First-principles data

Calculations on a neutral Zr antisite on the Rh site in zirconium rhodium arsenide (ZrRhAs) (F-43m) (24-atom cell, from the pure elements) with AM05 (remark: doubtful: it includes the strain energy of another functional's geometry) yield a formation enthalpy of 5.83 eV.
With HSE06, we obtain for cesium rubidium scandium sulfide (CsRb<sub>3</sub>Sc<sub>4</sub>S<sub>8</sub>) (R3m) a calculated E<sub>gap</sub> of 2.89 eV.
With HISS, we obtain for the (10-10) surface of BaSr2Ag6 (P6/mmm) (21.4 Å film) a density of states N(E) averaged over approximately E<sub>F</sub> ± 0.2 eV of 0.325 states/eV per atom.
With HSE06, we obtain for FeGa (R-3m) a density of states N(E) averaged over approximately E<sub>F</sub> ± 0.4 eV of 0.323 states/eV per atom, a spin polarisation near the Fermi level of -20.56 % and a largest on-site spin moment of 3.008 μB.
With GGA-PBEsol, we obtain for an In substitutional on Sn (site 3 of 3) in Ru-Sn compound Ru<sub>5</sub>Sn<sub>7</sub> (I4mm) (1 in 21) a ΔE<sub>sub</sub> of 0.38 eV.
With HSE12s, we obtain for the (001) surface of β-CsBiS2 (P21/c) (10.8 Å film) an ionisation energy of 4.87 eV.
With HSE06, we obtain for the (001) surface of MgZr (P4/nmm) (9.5 Å film) a density of states N(E) averaged over approximately E<sub>F</sub> ± 0.2 eV of 0.954 states/eV per atom.
Calculations on the (100) surface of perovskite LuGaO3 (Pnma) (8.3 Å film) with HISS yield a conduction band minimum below the vacuum level of 2.95 eV.
With r²SCAN, we obtain for a neutral Ti vacancy (next to 3 Hf, 1 Ti and 12 Zn) in HfTi3Zn8 (P3m1) (36-atom cell) a density of states N(E) averaged over approximately E<sub>F</sub> ± 0.4 eV of 0.463 states/eV per atom, a spin polarisation near the Fermi level of -2.35 %, a net spin magnetisation per cell of 13.53 μB and a largest on-site spin moment of 1.365 μB.
Calculations on AuAg3 (C2/m) with PET-OMat-S (machine-learned potential) yield a heat of formation of -0.05 eV per atom.
With rVV10, we obtain for S substituting for Te in 1T-HfTe2 (P-3m1) (1 in 18) a ΔE<sub>sub</sub> of -1.29 eV.
Calculations on a (001)-oriented surface of V-Al compound V<sub>5</sub>Al<sub>2</sub> (C2/m) (13.2 Å film) with r²SCAN yield a workfunction of 3.60 eV.
Calculations on zirconium nickel silicide (ZrNiSi) (Imm2) with TASK yield a density of states N(E) averaged over approximately E<sub>F</sub> ± 0.4 eV of 0.506 states/eV per atom.
With GGA-PBEsol, we obtain for Sc<sub>4</sub>SiPS<sub>2</sub> (I-4m2) (remark: without LO-TO splitting) a maximum zone-center phonon frequency (no LO-TO splitting) of 375 cm-1.
Calculations on a film with its surfaces parallel to the (11-20) planes of platinum iron oxide (PtFeO<sub>2</sub>) (about 8 Å thick (on the ordered crystal's own axes), with Ni for the outermost Fe) with r²SCAN (remark: doubtful: the cells may be in different spin or electronic states, so their differences needn't come from the stated change) yield a density of states N(E) averaged over approximately E<sub>F</sub> ± 0.2 eV of 0.544 states/eV per atom and a spin polarisation near the Fermi level of 17.87 %.
Calculations on a (110)-oriented surface of Ti-Mo-Ni compound Ti<sub>4</sub>MoNi (P4/mmm) (8.7 Å film) with r²SCAN yield a calculated E<sub>gap</sub> of 0.00 eV.
Calculations on a Cd substitutional on Ga (next to 6 Mg and 3 Sc) in Mg-Sc-Ga compound MgScGa (P31m) (1 in 9) with r²SCAN yield a density of states N(E) averaged over approximately E<sub>F</sub> ± 0.4 eV of 0.348 states/eV per atom.
With HSE06, we obtain for a film with its surfaces parallel to the (100) planes of rubidium copper trifluoride (about 12 Å thick, with H for the outermost F) (remark: doubtful) an ionisation energy of 5.76 eV.
With PET-OMat-S (machine-learned potential), we obtain for a (100)-oriented surface of Mg-La compound MgLa<sub>2</sub> (Cmcm) (5.7 Å film) a surface energy of 0.70 J/m².
With GGA-PBEsol, we obtain for a neutral Te self-interstitial in zirconium tin telluride (Zr<sub>3</sub>SnTe<sub>8</sub>) (P6<sub>3</sub>mc) (24-atom cell, from the pure elements) a formation enthalpy of -0.02 eV.
Calculations on the Pt-Ni compound Pt<sub>5</sub>Ni<sub>7</sub> (C2/m) with MEAM (force field) yield an atomic volume of 12.7 A^3/atom.
Calculations on a neutral vacant Cl site (2-fold site) in GeFCl (P1) (36-atom cell) with LDA yield a net spin magnetisation per cell of 1 μB and a largest on-site spin moment of 0.397 μB.
Calculations on AuCu2Mg (F222) with PET-MAD-S 1.6 (machine-learned potential) yield an arithmetic mean of the Voigt and Reuss shear moduli of 37.50 GPa, an aggregate Young's modulus Y (VRH) of 100.6 GPa, a Poisson's ratio (Voigt–Reuss–Hill average) of 0.341, a polycrystalline longitudinal sound velocity of 3.938 km s⁻¹, an aggregate shear-wave velocity V<sub>S</sub> of 1.933 km s⁻¹ and a Debye temperature from elastic constants of 265.6 K.
Calculations on a Pt substitutional on Si in triiron silicide (Fm-3m) (1 in 8) with GGA-PBEsol yield a density of states N(E) averaged over approximately E<sub>F</sub> ± 0.4 eV of 0.978 states/eV per atom, a spin polarisation near the Fermi level of 4.52 %, a net spin magnetisation per cell of 41.42 μB and a largest on-site spin moment of 2.524 μB.
Calculations on the Ir-In compound IrIn (C2/m) with HSE03 yield a calculated E<sub>gap</sub> of 0.00 eV.
With LAK, we obtain for the Ta-Pt-Sn compound Ta<sub>6</sub>PtSn (Pm-3) a density of states N(E) averaged over approximately E<sub>F</sub> ± 0.4 eV of 0.999 states/eV per atom.
With LDA, we obtain for a nanosheet of hafnium pentatelluride (Cm) (2 layers) (remark: doubtful) a conduction band minimum below the vacuum level of 4.64 eV.
With GGA-PBEsol, we obtain for a (010)-oriented surface of Fe-Co-Ga compound FeCo<sub>6</sub>Ga<sub>5</sub> (Cmmm) (12.1 Å film) a workfunction of 4.86 eV.
Calculations on an As substitutional on P in a sheet of RhPCl<sub>2</sub> (1 in 9) with HSE03 yield a calculated largest E<sub>g</sub> near the Fermi energy of 2.833 eV and a calculated E<sub>LUMO</sub> − E<sub>HOMO</sub> of 2.833 eV.
Calculations on Cl substituting for I (site 2 of 2) in a sheet of Bi2SSeI2 (1 in 12) with HSE06 yield a lattice constant a of 4.208 Å, a b-axis length of 7.441 Å, a separation of the outermost nuclei along the surface normal of 3.991 Å, an average distance from the dopant site to its 3 nearest neighbors of 2.977 Å and a relative change in area per atom of -0.614 %.
With PET-OMat-S+D3(BJ) (machine-learned potential), we obtain for a nanosheet of Nb<sub>3</sub>TeI<sub>7</sub> (P3m1) (3 layers) a cleavage energy of 0.34 J/m².
With HSE12s, we obtain for a (10-11)-oriented surface of Mo-Al compound Mo<sub>2</sub>Al (P-3m1) (6.6 Å film) a calculated E<sub>gap</sub> of 0.00 eV.